MoS2, sheet, +1.6% biaxial strain in its plane / REBO (force field) (remark: without LO-TO splitting) / highest Γ-point phonon frequency 498 cm^-1